{"formula": "2H-tungsten disulfide", "sg": "P6₃/mmc, No. 194", "case": "complex formed by a N dopant on a S site and a S vacancy, 2H polytype, at the measured lattice, charge +1, atom: W with 1 N at 1.94 Å and 4 S at 2.37 to 2.38 Å, 1.9 Å from the defect", "xc": "PBEsol ΔSCF on r2SCAN geometries", "remark": "such values missed their lab check, which had only other elements; less sure, as charge may have moved towards the hole", "core-level W 4f binding-energy shift (relative to the perfect crystal) [eV]": 0.55}
{"formula": "W(110)/m-HfO₂(010)/W(110) (+5.6 O/nm²)", "case": "W atom (bonded to 1 O at 2.41 Å, 8 W at 2.57 to 3.22 Å and 1 Al at 2.69 Å; bonded to the added Al; in the electrode's outer plane) at Al on W's site (in the electrode's outer plane) in a stack", "xc": "r2SCAN ΔSCF", "remark": "atoms' shifts narrowly missed their lab check; one small model of the interface", "core-level W 4f binding-energy shift (relative to the same atom without the defect) [eV]": -0.27}
{"formula": "2H-tungsten diselenide", "case": "complex formed by a Cl dopant on a Se site and a P dopant on a Se site, 2H polytype, at the measured lattice, charge 0, atom: W with 1 P at 2.43 Å, 1 Cl at 2.47 Å and 4 Se at 2.51 to 2.54 Å, 2.4 Å from the defect", "xc": "PBEsol ΔSCF on r2SCAN geometries", "remark": "such values missed their lab check, which had only other elements", "core-level W 4f binding-energy shift (relative to the perfect crystal) [eV]": 0.07}
{"formula": "monoclinic HZO", "sg": "Pc, No. 7", "case": "complex formed by a W dopant on a Hf site and an O interstitial, polar orthorhombic phase, Hf and Zr in alternate (001) planes, charge 0, on the O site with 2 Hf at 2.04 to 2.13 Å and 1 Zr at 2.17 Å, atom: W with 7 O at 1.84 to 2.22 Å, part of the defect", "xc": "r2SCAN ΔSCF", "remark": "such values missed their lab check, which had only other elements", "core-level W 4f binding-energy shift (relative to W on Hf's site at charge +2) [eV]": -0.82, "initial-state part of the W 4f shift (relative to W on Hf's site at charge +2) [eV]": -0.79, "final-state (screening) part of the W 4f shift (relative to W on Hf's site at charge +2) [eV]": -0.03}
{"formula": "slab of orthorhombic Hf₀.₅Zr₀.₅O₂ between the (001) faces of two tungsten electrodes, with a further 6.0 O atoms per square nanometre", "case": "W atom (bonded to 1 O at 2.16 Å and 10 W at 2.73 to 3.28 Å; bonded to the added O; 3.1 Å into the electrode from the electrode's outer plane that the polarization points towards) at interstitial O (3.0 Å into the electrode from the electrode's outer plane that the polarization points towards) in a stack", "xc": "r2SCAN ΔSCF", "remark": "atoms' shifts narrowly missed their lab check; one small model of the interface; the stack has a lower, rebuilt form", "core-level W 4f binding-energy shift (relative to the same atom without the defect) [eV]": 0.34}
{"formula": "monoclinic IGZO", "sg": "P2/m, No. 10", "case": "complex formed by a W dopant on an In site and an O interstitial, Ga and Zn ordered in rows, charge +3, on the In site with 6 O at 2.17 to 2.23 Å and the O site with 1 Ga at 1.94 Å and 3 In at 2.21 to 2.23 Å, atom: W with 7 O at 1.88 to 2.24 Å, part of the defect", "xc": "PBEsol ΔSCF on r2SCAN geometries", "remark": "such values missed their lab check, which had only other elements; less sure, as charge may have moved towards the hole", "core-level W 4f binding-energy shift (relative to W on Ga's site at charge +3) [eV]": -0.24}
{"formula": "bixbyite indium(III) oxide", "sg": "Ia3̄, No. 206", "case": "complex formed by a W dopant on an In site and an O interstitial, charge +3, on the In site with 6 O at 2.13 to 2.23 Å, atom: W with 7 O at 1.87 to 2.06 Å, part of the defect", "xc": "r2SCAN ΔSCF", "remark": "such values missed their lab check, which had only other elements", "core-level W 4f binding-energy shift (relative to W on In's site at charge +3) [eV]": 0.07, "initial-state part of the W 4f shift (relative to W on In's site at charge +3) [eV]": 0.11, "final-state (screening) part of the W 4f shift (relative to W on In's site at charge +3) [eV]": -0.04}